Simulation summary

| compound | space group | theory | result |
|---|---|---|---|
| B₂PAs | #122 | GFN1-xTB (tight binding) | reciprocal of the direction-averaged inverse hole effective mass 0.218 mₑ |
| DyAuPb | F-43m | DFT-LDA | net spin moment 1.6 μB/atom |